Relaxed structures from a DFT study of Cu substituting for Ni at the coincidence interface of Pnma NiSi(010) with Ta-terminated WC-type TaN(0001)

They can include metastable forms and reference structures, such as a clean host or a free molecule. Learned potentials proposed many of the starting structures, and made any amorphous part.

A periodic cell (CuN57Ni71Si72Ta76), relaxed in r2SCAN with the first 58 atoms held:
277
Lattice="5.1101 5.5699 0 -15.3303 11.1397 0 -0.7997 1.3897 23.2833" pbc="T T T"
Ni -5.706 10.782 0.133
Si 3.203 4.311 0.188
Ni 1.537 6.147 0.25
Si -11.714 9.911 0.244
Ni -13.407 11.469 0.21
Si -9.02 13.521 0.212
Ni -1.057 0.913 0.331
Si 0.641 2.353 0.281
Si -1.726 4.547 0.31
Si -9.802 7.371 0.289
Si -7.123 8.72 0.261
Ni -8.191 11.133 0.304
Ni -10.764 12.067 0.304
Ni -5.947 6.6 0.428
Ni -0.877 6.773 0.406
Si -4.217 8.342 0.368
Si -1.801 9.191 0.352
Ni -3.2 11.145 0.428
Ni -3.438 6.082 0.469
Si 0.846 8.458 0.471
N -1.903 2.437 19.924
N 2.139 5.364 19.903
N 0.242 7.666 19.917
N -12.416 11.509 19.925
N -9.488 11.824 19.906
N -6.497 12.125 19.926
N -14.309 13.854 19.919
N -11.359 14.149 19.904
N -8.415 14.457 19.9
N -10.294 16.795 19.917
N -3.801 4.75 19.964
N -0.84 5.051 19.951
N -5.695 7.109 19.98
N -2.747 7.384 19.996
N -10.554 9.184 19.959
N -7.588 9.476 19.951
N -4.634 9.766 19.971
N -1.7 10.045 20.001
N -3.565 12.411 19.983
Ta 1.862 7.042 21.324
Ta -7.904 11.197 21.326
Ta -9.766 13.466 21.331
Ta -0.34 1.745 21.382
Ta 0.819 4.392 21.363
Ta -4.139 6.348 21.449
Ta -1.116 6.737 21.421
Ta -5.986 8.781 21.414
Ta -0.087 9.301 21.376
Ta -4.951 11.445 21.409
Ta -12.706 13.131 21.354
Ta -6.839 13.784 21.362
Ta -11.604 15.769 21.408
Ta -8.736 16.132 21.385
Ta -2.147 4.115 21.474
Ta -7.13 6.185 21.466
Ta -8.928 8.512 21.467
Ta -3.072 9.076 21.471
Ta -10.824 10.837 21.452
Ni -10.8 14.223 1.745
Si -7.138 12.461 1.819
Si -12.505 12.712 1.829
Si -9.952 16.374 1.752
Ni -0.777 3.149 1.946
Ni 1.778 3.717 1.894
Si 0.142 5.344 1.932
Si -9.84 10.753 1.921
Ni -8.216 14.825 1.863
Si 2.618 7.219 1.95
Ni -10.764 8.621 1.973
Ni -3.251 3.901 2.142
Si -4.979 5.385 2.105
Si -7.451 6.958 2.128
Ni -5.749 8.606 2.128
Si -2.356 7.157 2.158
Ni -0.655 8.703 2.224
Ni -8.219 9.206 2.202
Si -4.843 10.792 2.187
Ni -3.187 9.305 2.259
Ni -0.761 0.943 3.449
Si 3.486 4.317 3.449
Si 0.93 2.443 3.547
Ni -13.49 11.403 3.513
Ni -10.902 12.1 3.491
Si -9.214 13.6 3.5
Ni 1.796 5.872 3.615
Si -11.782 9.904 3.573
Ni -8.344 11.413 3.643
Si -1.596 4.418 3.699
Si -9.284 7.984 3.735
Ni -3.315 5.886 3.81
Ni -0.735 6.576 3.753
Si 0.954 8.088 3.781
Si -6.684 9.853 3.809
Ni -5.841 12.063 3.768
Ni -5.866 6.538 3.886
Si -4.207 8.061 3.863
Si -1.594 9.933 3.874
Ni -3.305 11.388 3.866
Si -10.009 16.393 5.129
Ni -0.613 3.087 5.239
Ni 1.935 3.738 5.213
Si 2.822 7.144 5.235
Si -10.015 10.833 5.234
Si -12.522 12.69 5.158
Ni -10.858 14.209 5.151
Ni -8.317 14.883 5.211
Si 0.274 5.276 5.336
Ni -10.892 8.64 5.334
Si -7.466 12.713 5.307
Ni -3.166 3.77 5.418
Ni -8.344 9.29 5.375
Si -4.88 5.259 5.51
Si -7.469 7.111 5.522
Si -2.316 7.147 5.456
Ni -0.624 8.653 5.494
Ni -3.216 9.298 5.534
Si -4.929 10.792 5.487
Ni -5.781 8.622 5.566
Ni -0.693 0.971 6.813
Ni -13.51 11.435 6.807
Si 0.938 2.523 6.919
Ni 1.919 5.875 6.93
Ni -8.466 11.431 6.919
Ni -10.98 12.11 6.915
Si -9.322 13.659 6.891
Si -11.792 15.44 6.872
Si -1.476 4.38 6.983
Ni -0.631 6.556 7.045
Si -9.368 8.002 7.043
Si -11.829 9.912 6.964
Ni -3.229 5.833 7.102
Si 1.055 8.063 7.111
Ni -5.942 12.09 7.09
Ni -5.849 6.505 7.196
Si -4.155 8.027 7.236
Si -6.839 9.885 7.167
Si -1.606 9.867 7.225
Ni -3.325 11.364 7.153
Si -10.019 16.445 8.438
Si -12.604 12.679 8.514
Ni -8.337 14.945 8.542
Ni 1.983 3.74 8.55
Si 3.011 7.093 8.594
Si -9.988 10.858 8.561
Si -7.656 12.736 8.615
Ni -10.869 14.215 8.6
Ni -0.487 3.27 8.667
Ni -3.007 3.762 8.693
Si 0.49 5.425 8.744
Si -2.209 7.029 8.729
Ni -8.453 9.167 8.707
Si -4.815 5.219 8.809
Si -7.517 7.076 8.834
Ni -11.019 8.634 8.759
Ni -5.844 8.622 8.809
Ni -0.504 8.588 8.809
Si -4.963 10.875 8.755
Ni -3.22 9.284 8.9
Ni -13.626 11.465 10.157
Ni -3.232 5.648 10.429
Ni 2.278 5.665 10.407
Ni -5.868 6.525 10.438
Cu -11.162 12.213 10.404
Si 0.862 2.552 10.463
Si -1.145 4.741 10.517
Si -9.745 7.686 10.489
Si -12.091 9.841 10.533
Ni -6.464 11.975 10.499
Si -12.136 14.655 10.49
Si -9.527 14.725 10.49
Ni -1.724 2.48 10.648
Si 4.511 6.001 10.592
Ni 0.109 6.701 10.596
Si -4.246 7.954 10.593
Si -7.319 9.706 10.617
Si -1.474 9.987 10.616
Ni -3.214 11.496 10.578
Si -8.78 12.177 10.644
Si 1.172 8.766 10.661
Ni -9.748 9.985 10.665
Ni -2.046 7.846 10.78
Ni -5.057 9.974 10.763
Ta 0.72 4.406 12.646
Ta -12.739 13.181 12.626
Ta 1.795 6.993 12.702
Ta -13.799 10.524 12.69
Ta -9.741 13.471 12.732
Ta -6.713 13.795 12.671
Ta -11.647 15.833 12.735
Ta -0.354 1.764 12.793
Ta -2.306 4.084 12.764
Ta -7.03 6.113 12.788
Ta -4.104 6.427 12.778
Ta -1.196 6.636 12.784
Ta -8.823 8.511 12.769
Ta -5.965 8.75 12.773
Ta -3.072 9.156 12.755
Ta -0.123 9.326 12.772
Ta -10.806 10.89 12.774
Ta -7.833 11.16 12.784
Ta -4.903 11.482 12.77
N -1.948 2.411 14.195
N 1.02 2.73 14.17
N -3.858 4.761 14.235
N -0.88 5.033 14.205
N 2.085 5.356 14.158
N -8.637 6.832 14.236
N -5.689 7.107 14.246
N -2.768 7.415 14.218
N 0.187 7.667 14.198
N -10.51 9.187 14.184
N -7.537 9.473 14.237
N -4.642 9.774 14.222
N -1.694 10.049 14.244
N -12.428 11.51 14.159
N -9.436 11.814 14.214
N -6.476 12.122 14.209
N -11.365 14.148 14.155
N -8.362 14.457 14.163
N -10.271 16.791 14.189
Ta -0.33 1.739 15.62
Ta -2.224 4.074 15.636
Ta 0.743 4.374 15.591
Ta -1.15 6.712 15.642
Ta 1.813 7.01 15.609
Ta -8.922 8.495 15.645
Ta -0.073 9.351 15.649
Ta -10.812 10.838 15.621
Ta -7.844 11.137 15.638
Ta -4.891 11.428 15.65
Ta -12.702 13.175 15.584
Ta -9.736 13.477 15.606
Ta -6.769 13.777 15.605
Ta -11.628 15.809 15.603
Ta -8.663 16.111 15.599
Ta -7.053 6.142 15.67
Ta -4.101 6.426 15.661
Ta -5.971 8.783 15.66
Ta -3.027 9.068 15.658
N 2.094 5.35 17.041
N -12.426 11.517 17.045
N -14.307 13.862 17.043
N -11.354 14.153 17.036
N -8.388 14.455 17.042
N -10.274 16.787 17.048
N -1.939 2.424 17.061
N -3.827 4.761 17.094
N -0.865 5.054 17.073
N -5.703 7.114 17.11
N -2.753 7.404 17.103
N 0.207 7.695 17.076
N -10.541 9.18 17.067
N -7.58 9.469 17.088
N -4.624 9.759 17.101
N -1.675 10.043 17.11
N -9.467 11.814 17.058
N -6.501 12.117 17.07
N -3.546 12.404 17.102
Ta -0.326 1.744 18.495
Ta -2.207 4.083 18.532
Ta 0.753 4.378 18.495
Ta -1.137 6.715 18.53
Ta 1.831 7.015 18.489
Ta -8.934 8.496 18.541
Ta -5.977 8.779 18.544
Ta -0.06 9.353 18.532
Ta -10.822 10.834 18.515
Ta -7.859 11.132 18.503
Ta -4.9 11.425 18.535
Ta -12.703 13.177 18.482
Ta -9.747 13.476 18.479
Ta -6.783 13.776 18.503
Ta -11.625 15.814 18.491
Ta -8.667 16.111 18.493
Ta -7.055 6.139 18.562
Ta -4.095 6.423 18.555
Ta -3.019 9.064 18.561

A periodic cell (CuN57Ni71Si72Ta76), relaxed in r2SCAN with the first 58 atoms held:
277
Lattice="5.1101 5.5699 0 -15.3303 11.1397 0 -0.7997 1.3897 23.2833" pbc="T T T"
Ni -5.706 10.782 0.133
Si 3.203 4.311 0.188
Ni 1.537 6.147 0.25
Si -11.714 9.911 0.244
Ni -13.407 11.469 0.21
Si -9.02 13.521 0.212
Ni -1.057 0.913 0.331
Si 0.641 2.353 0.281
Si -1.726 4.547 0.31
Si -9.802 7.371 0.289
Si -7.123 8.72 0.261
Ni -8.191 11.133 0.304
Ni -10.764 12.067 0.304
Ni -5.947 6.6 0.428
Ni -0.877 6.773 0.406
Si -4.217 8.342 0.368
Si -1.801 9.191 0.352
Ni -3.2 11.145 0.428
Ni -3.438 6.082 0.469
Si 0.846 8.458 0.471
N -1.903 2.437 19.924
N 2.139 5.364 19.903
N 0.242 7.666 19.917
N -12.416 11.509 19.925
N -9.488 11.824 19.906
N -6.497 12.125 19.926
N -14.309 13.854 19.919
N -11.359 14.149 19.904
N -8.415 14.457 19.9
N -10.294 16.795 19.917
N -3.801 4.75 19.964
N -0.84 5.051 19.951
N -5.695 7.109 19.98
N -2.747 7.384 19.996
N -10.554 9.184 19.959
N -7.588 9.476 19.951
N -4.634 9.766 19.971
N -1.7 10.045 20.001
N -3.565 12.411 19.983
Ta 1.862 7.042 21.324
Ta -7.904 11.197 21.326
Ta -9.766 13.466 21.331
Ta -0.34 1.745 21.382
Ta 0.819 4.392 21.363
Ta -4.139 6.348 21.449
Ta -1.116 6.737 21.421
Ta -5.986 8.781 21.414
Ta -0.087 9.301 21.376
Ta -4.951 11.445 21.409
Ta -12.706 13.131 21.354
Ta -6.839 13.784 21.362
Ta -11.604 15.769 21.408
Ta -8.736 16.132 21.385
Ta -2.147 4.115 21.474
Ta -7.13 6.185 21.466
Ta -8.928 8.512 21.467
Ta -3.072 9.076 21.471
Ta -10.824 10.837 21.452
Ni -10.801 14.221 1.746
Si -7.135 12.459 1.816
Si -12.504 12.71 1.829
Si -9.955 16.372 1.752
Ni -0.777 3.146 1.947
Ni 1.779 3.714 1.895
Si 0.142 5.341 1.931
Si -9.842 10.751 1.92
Ni -8.216 14.823 1.863
Si 2.619 7.215 1.951
Ni -10.765 8.619 1.972
Ni -3.25 3.897 2.143
Si -4.979 5.382 2.103
Si -7.453 6.956 2.13
Ni -5.75 8.603 2.13
Si -2.356 7.155 2.159
Ni -0.655 8.7 2.224
Ni -8.221 9.201 2.201
Si -4.844 10.789 2.187
Ni -3.188 9.303 2.26
Si 3.486 4.315 3.45
Ni -0.76 0.94 3.453
Si 0.93 2.439 3.547
Ni -13.491 11.397 3.508
Ni -10.903 12.096 3.493
Si -9.213 13.595 3.501
Ni 1.796 5.865 3.615
Si -11.784 9.898 3.574
Ni -8.345 11.409 3.637
Si -1.595 4.411 3.701
Si -9.288 7.981 3.735
Ni -3.313 5.882 3.81
Ni -0.734 6.569 3.753
Si 0.956 8.08 3.778
Si -6.687 9.849 3.811
Ni -5.845 12.059 3.769
Ni -5.866 6.535 3.883
Si -4.207 8.057 3.864
Si -1.595 9.93 3.873
Ni -3.308 11.385 3.87
Ni -10.862 14.206 5.147
Si -10.003 16.389 5.134
Ni -0.611 3.077 5.242
Ni 1.935 3.73 5.216
Si 2.822 7.136 5.237
Si -10.014 10.825 5.229
Si -12.532 12.683 5.158
Ni -8.314 14.876 5.213
Si 0.274 5.266 5.336
Ni -10.896 8.628 5.335
Si -7.468 12.69 5.322
Ni -3.166 3.762 5.415
Ni -8.348 9.286 5.38
Si -4.879 5.251 5.504
Si -7.466 7.114 5.515
Si -2.315 7.14 5.456
Ni -0.623 8.644 5.487
Ni -3.218 9.294 5.533
Si -4.936 10.796 5.495
Ni -5.782 8.623 5.569
Ni -0.693 0.964 6.814
Ni -13.504 11.433 6.828
Si 0.95 2.508 6.928
Ni 1.92 5.861 6.931
Ni -8.492 11.419 6.947
Ni -10.986 12.108 6.886
Si -9.329 13.654 6.873
Si -11.793 15.426 6.879
Si -1.477 4.367 6.981
Ni -0.629 6.543 7.045
Si -9.381 7.997 7.045
Si -11.822 9.901 6.964
Ni -3.228 5.82 7.1
Si 1.055 8.052 7.107
Ni -3.308 11.358 7.136
Ni -5.951 12.083 7.126
Ni -5.847 6.498 7.193
Si -4.15 8.012 7.23
Si -6.846 9.886 7.17
Si -1.591 9.857 7.216
Si -10.025 16.445 8.442
Ni -8.338 14.953 8.529
Ni 1.99 3.71 8.568
Si 3.004 7.068 8.599
Si -10.069 10.879 8.6
Si -12.557 12.647 8.552
Si -7.701 12.768 8.6
Ni -10.847 14.205 8.597
Ni -0.493 3.25 8.66
Ni -3.011 3.747 8.694
Si 0.495 5.4 8.74
Si -2.202 7.007 8.733
Ni -8.476 9.191 8.691
Si -4.908 10.813 8.712
Si -4.811 5.21 8.808
Si -7.524 7.079 8.821
Ni -11.03 8.625 8.805
Ni -5.843 8.611 8.801
Ni -0.504 8.576 8.806
Ni -3.195 9.251 8.89
Ni -13.66 11.473 10.168
Ni -3.228 5.637 10.429
Ni 2.276 5.612 10.415
Ni -5.877 6.524 10.425
Si -9.609 7.71 10.444
Ni -11.134 12.147 10.358
Si 0.856 2.575 10.467
Si -1.14 4.722 10.514
Si -12.061 9.932 10.531
Ni -3.222 11.432 10.529
Cu -6.443 12.024 10.515
Si -12.082 14.57 10.497
Si -9.492 14.736 10.489
Ni -1.747 2.472 10.642
Si 4.491 6.007 10.589
Ni 0.111 6.682 10.586
Si -4.257 7.961 10.593
Si -1.45 9.973 10.618
Si -8.85 12.174 10.627
Si 1.151 8.765 10.662
Si -7.366 9.593 10.654
Ni -9.725 9.978 10.691
Ni -2.053 7.835 10.783
Ni -5.119 9.986 10.75
Ta 0.719 4.402 12.649
Ta -12.734 13.176 12.633
Ta 1.793 6.991 12.699
Ta -3.073 9.16 12.75
Ta -13.795 10.528 12.693
Ta -9.744 13.479 12.722
Ta -6.707 13.813 12.675
Ta -11.651 15.832 12.732
Ta -0.353 1.763 12.788
Ta -2.307 4.082 12.762
Ta -7.035 6.114 12.779
Ta -4.105 6.43 12.774
Ta -1.195 6.635 12.782
Ta -8.831 8.517 12.787
Ta -5.971 8.75 12.777
Ta -0.122 9.329 12.778
Ta -10.807 10.911 12.773
Ta -7.832 11.172 12.775
Ta -4.893 11.487 12.776
N -1.949 2.41 14.192
N 1.02 2.73 14.17
N -3.858 4.763 14.234
N -0.882 5.033 14.204
N 2.087 5.355 14.158
N -8.636 6.834 14.242
N -5.69 7.107 14.244
N -2.769 7.416 14.214
N 0.186 7.667 14.198
N -10.512 9.195 14.189
N -7.536 9.477 14.239
N -4.64 9.777 14.223
N -1.696 10.052 14.24
N -12.427 11.514 14.165
N -9.434 11.821 14.212
N -6.472 12.129 14.211
N -11.364 14.151 14.154
N -8.358 14.459 14.162
N -10.273 16.791 14.187
Ta -0.33 1.739 15.618
Ta -2.224 4.074 15.635
Ta 0.743 4.374 15.591
Ta -1.15 6.713 15.641
Ta 1.813 7.01 15.607
Ta -8.921 8.498 15.65
Ta -0.073 9.351 15.649
Ta -10.81 10.842 15.623
Ta -7.842 11.142 15.636
Ta -12.701 13.178 15.586
Ta -9.734 13.48 15.604
Ta -6.769 13.781 15.606
Ta -11.628 15.81 15.601
Ta -8.663 16.114 15.599
Ta -7.052 6.143 15.669
Ta -4.102 6.427 15.659
Ta -5.97 8.785 15.66
Ta -3.026 9.07 15.656
Ta -4.891 11.43 15.652
N 2.094 5.351 17.041
N -12.426 11.519 17.046
N -14.307 13.863 17.043
N -11.353 14.154 17.036
N -8.388 14.457 17.043
N -10.274 16.789 17.048
N -1.939 2.424 17.06
N -3.827 4.762 17.094
N -0.866 5.055 17.072
N -5.703 7.114 17.11
N -2.753 7.405 17.102
N 0.207 7.695 17.075
N -10.541 9.182 17.069
N -7.579 9.472 17.088
N -4.623 9.76 17.101
N -1.675 10.044 17.108
N -9.465 11.817 17.058
N -6.501 12.119 17.071
N -3.545 12.405 17.103
Ta -0.326 1.745 18.495
Ta -2.207 4.083 18.532
Ta 0.753 4.378 18.495
Ta -1.137 6.715 18.53
Ta 1.831 7.015 18.488
Ta -8.933 8.497 18.542
Ta -5.976 8.78 18.544
Ta -0.06 9.353 18.531
Ta -10.821 10.835 18.516
Ta -7.859 11.134 18.503
Ta -4.899 11.426 18.536
Ta -12.703 13.177 18.483
Ta -9.747 13.477 18.478
Ta -6.783 13.777 18.504
Ta -11.625 15.815 18.49
Ta -8.667 16.112 18.493
Ta -7.054 6.139 18.561
Ta -4.095 6.423 18.555
Ta -3.019 9.065 18.56

A periodic cell (CuN57Ni71Si72Ta76), relaxed in r2SCAN with the first 58 atoms held:
277
Lattice="5.1101 5.5699 0 -15.3303 11.1397 0 -0.7997 1.3897 23.2833" pbc="T T T"
Ni -5.706 10.782 0.133
Si 3.203 4.311 0.188
Ni 1.537 6.147 0.25
Si -11.714 9.911 0.244
Ni -13.407 11.469 0.21
Si -9.02 13.521 0.212
Ni -1.057 0.913 0.331
Si 0.641 2.353 0.281
Si -1.726 4.547 0.31
Si -9.802 7.371 0.289
Si -7.123 8.72 0.261
Ni -8.191 11.133 0.304
Ni -10.764 12.067 0.304
Ni -5.947 6.6 0.428
Ni -0.877 6.773 0.406
Si -4.217 8.342 0.368
Si -1.801 9.191 0.352
Ni -3.2 11.145 0.428
Ni -3.438 6.082 0.469
Si 0.846 8.458 0.471
N -1.903 2.437 19.924
N 2.139 5.364 19.903
N 0.242 7.666 19.917
N -12.416 11.509 19.925
N -9.488 11.824 19.906
N -6.497 12.125 19.926
N -14.309 13.854 19.919
N -11.359 14.149 19.904
N -8.415 14.457 19.9
N -10.294 16.795 19.917
N -3.801 4.75 19.964
N -0.84 5.051 19.951
N -5.695 7.109 19.98
N -2.747 7.384 19.996
N -10.554 9.184 19.959
N -7.588 9.476 19.951
N -4.634 9.766 19.971
N -1.7 10.045 20.001
N -3.565 12.411 19.983
Ta 1.862 7.042 21.324
Ta -7.904 11.197 21.326
Ta -9.766 13.466 21.331
Ta -0.34 1.745 21.382
Ta 0.819 4.392 21.363
Ta -4.139 6.348 21.449
Ta -1.116 6.737 21.421
Ta -5.986 8.781 21.414
Ta -0.087 9.301 21.376
Ta -4.951 11.445 21.409
Ta -12.706 13.131 21.354
Ta -6.839 13.784 21.362
Ta -11.604 15.769 21.408
Ta -8.736 16.132 21.385
Ta -2.147 4.115 21.474
Ta -7.13 6.185 21.466
Ta -8.928 8.512 21.467
Ta -3.072 9.076 21.471
Ta -10.824 10.837 21.452
Ni -10.801 14.223 1.746
Si -7.137 12.462 1.814
Si -12.505 12.713 1.827
Si -9.956 16.375 1.753
Ni -0.777 3.148 1.946
Ni 1.778 3.717 1.894
Si 0.142 5.344 1.932
Si -9.845 10.753 1.921
Ni -8.218 14.827 1.861
Si 2.619 7.217 1.951
Ni -10.767 8.621 1.971
Ni -3.251 3.899 2.144
Si -4.98 5.384 2.105
Si -7.453 6.957 2.128
Ni -5.752 8.603 2.13
Si -2.355 7.156 2.158
Ni -0.655 8.701 2.224
Ni -8.223 9.203 2.2
Si -4.845 10.789 2.187
Ni -3.188 9.303 2.259
Ni -0.76 0.943 3.454
Si 0.929 2.445 3.549
Si 3.485 4.318 3.451
Ni -13.493 11.403 3.507
Ni -10.905 12.101 3.492
Si -9.216 13.603 3.501
Ni 1.796 5.869 3.617
Si -11.787 9.905 3.57
Ni -8.347 11.414 3.631
Si -1.595 4.413 3.702
Si -9.29 7.98 3.732
Ni -3.314 5.884 3.809
Ni -0.734 6.572 3.754
Si 0.955 8.084 3.781
Si -6.69 9.853 3.806
Ni -5.847 12.061 3.768
Ni -5.868 6.536 3.887
Si -4.208 8.057 3.863
Si -1.595 9.932 3.873
Ni -3.308 11.386 3.865
Ni -10.861 14.212 5.149
Si -10.004 16.395 5.137
Ni -0.611 3.083 5.245
Ni 1.934 3.735 5.217
Si 2.823 7.141 5.237
Si -10.016 10.832 5.227
Si -12.532 12.689 5.158
Ni -8.316 14.885 5.213
Si 0.273 5.271 5.338
Ni -10.899 8.638 5.328
Si -7.478 12.706 5.308
Ni -3.165 3.766 5.416
Ni -8.352 9.29 5.37
Si -4.878 5.255 5.506
Si -7.478 7.112 5.519
Si -2.315 7.144 5.456
Ni -0.625 8.651 5.493
Ni -3.219 9.299 5.53
Si -4.934 10.793 5.486
Ni -5.787 8.622 5.561
Ni -0.693 0.97 6.819
Ni -13.504 11.439 6.83
Si 0.951 2.513 6.93
Ni 1.92 5.865 6.93
Ni -8.492 11.436 6.936
Ni -10.985 12.114 6.886
Si -9.318 13.654 6.88
Si -11.791 15.431 6.88
Si -1.477 4.373 6.986
Ni -0.628 6.551 7.046
Si -9.388 8.013 7.044
Si -11.823 9.912 6.963
Ni -3.225 5.826 7.102
Si 1.058 8.058 7.109
Ni -5.956 12.098 7.082
Ni -5.845 6.506 7.188
Si -4.15 8.021 7.223
Si -6.864 9.888 7.154
Si -1.607 9.868 7.224
Ni -3.333 11.364 7.152
Si -10.02 16.448 8.444
Ni -8.338 14.946 8.532
Ni 1.993 3.713 8.568
Si 3 7.072 8.601
Si -10.047 10.907 8.611
Si -12.55 12.65 8.554
Si -7.66 12.739 8.623
Ni -10.843 14.211 8.595
Ni -0.495 3.254 8.664
Ni -3.012 3.752 8.701
Si 0.498 5.405 8.739
Si -2.208 7.045 8.721
Ni -8.481 9.2 8.695
Si -4.999 10.848 8.718
Si -4.805 5.226 8.807
Si -7.521 7.134 8.764
Ni -11.035 8.648 8.778
Ni -5.843 8.633 8.791
Ni -0.497 8.59 8.804
Ni -3.223 9.268 8.883
Ni -13.659 11.485 10.17
Ni 2.28 5.608 10.416
Ni -3.198 5.667 10.412
Ni -5.896 6.56 10.394
Ni -11.114 12.152 10.361
Si 0.853 2.588 10.47
Si -1.126 4.719 10.518
Si -9.787 7.678 10.523
Si -12.059 9.946 10.515
Cu -3.204 11.437 10.505
Ni -6.492 11.965 10.508
Si -12.078 14.566 10.498
Si -9.488 14.732 10.488
Ni -1.76 2.472 10.643
Si 4.492 6.012 10.59
Ni 0.12 6.689 10.588
Si -4.238 7.953 10.585
Si -7.331 9.688 10.623
Si -1.36 9.983 10.649
Si -8.819 12.177 10.641
Si 1.141 8.793 10.674
Ni -9.726 9.951 10.7
Ni -5.068 9.972 10.745
Ni -2.032 7.863 10.779
Ta -12.733 13.175 12.633
Ta 0.721 4.4 12.651
Ta 1.794 6.99 12.701
Ta -13.794 10.526 12.69
Ta -9.749 13.48 12.726
Ta -6.71 13.804 12.661
Ta -11.651 15.833 12.733
Ta -0.352 1.762 12.788
Ta -2.307 4.082 12.763
Ta -7.022 6.119 12.795
Ta -4.105 6.423 12.768
Ta -1.194 6.63 12.778
Ta -8.825 8.52 12.787
Ta -5.964 8.752 12.768
Ta -3.069 9.156 12.751
Ta -0.12 9.315 12.801
Ta -10.804 10.909 12.768
Ta -7.831 11.167 12.782
Ta -4.894 11.492 12.765
N -1.948 2.409 14.193
N 1.021 2.729 14.171
N -3.857 4.76 14.239
N -0.881 5.032 14.205
N 2.088 5.354 14.16
N -8.635 6.836 14.241
N -5.689 7.105 14.244
N -2.77 7.415 14.211
N 0.189 7.658 14.205
N -10.508 9.189 14.183
N -7.533 9.477 14.239
N -4.638 9.773 14.219
N -1.693 10.05 14.247
N -12.425 11.511 14.163
N -9.437 11.82 14.212
N -6.473 12.129 14.203
N -11.365 14.151 14.156
N -8.359 14.457 14.16
N -10.272 16.79 14.186
Ta -0.329 1.738 15.618
Ta -2.223 4.072 15.637
Ta 0.744 4.372 15.592
Ta -1.15 6.71 15.642
Ta 1.814 7.008 15.609
Ta -8.92 8.497 15.648
Ta -10.81 10.84 15.621
Ta -7.841 11.141 15.636
Ta -4.888 11.429 15.648
Ta -12.701 13.176 15.586
Ta -9.734 13.478 15.604
Ta -6.767 13.779 15.602
Ta -11.627 15.809 15.602
Ta -8.662 16.112 15.598
Ta -7.052 6.142 15.672
Ta -4.101 6.425 15.659
Ta -5.969 8.784 15.658
Ta -3.026 9.068 15.657
Ta -0.072 9.349 15.657
N 2.095 5.349 17.042
N -12.425 11.518 17.045
N -14.306 13.861 17.043
N -11.352 14.153 17.036
N -8.387 14.456 17.041
N -10.273 16.787 17.048
N -1.938 2.423 17.061
N -3.826 4.761 17.096
N -0.865 5.054 17.073
N -5.702 7.114 17.11
N -2.753 7.404 17.102
N 0.207 7.693 17.078
N -10.54 9.181 17.067
N -7.578 9.471 17.088
N -4.623 9.76 17.1
N -1.675 10.043 17.111
N -9.465 11.815 17.057
N -6.5 12.118 17.069
N -3.545 12.404 17.102
Ta -0.326 1.744 18.495
Ta -2.207 4.082 18.532
Ta 0.754 4.377 18.496
Ta -1.137 6.715 18.531
Ta 1.831 7.015 18.489
Ta -8.933 8.497 18.541
Ta -5.976 8.78 18.543
Ta -0.06 9.353 18.533
Ta -10.821 10.835 18.515
Ta -7.859 11.133 18.502
Ta -4.899 11.425 18.535
Ta -12.702 13.177 18.483
Ta -9.746 13.476 18.478
Ta -6.782 13.777 18.503
Ta -11.625 15.814 18.491
Ta -8.666 16.111 18.493
Ta -7.054 6.139 18.562
Ta -4.095 6.423 18.555
Ta -3.019 9.064 18.561
